TiAg₃ in Pm3̄m, No. 221, hafnium substitutional on titanium, 25% Hf doping | PBEsol (remark: doubtful) | atomic volume change ΔΩ/Ω0 1.542 %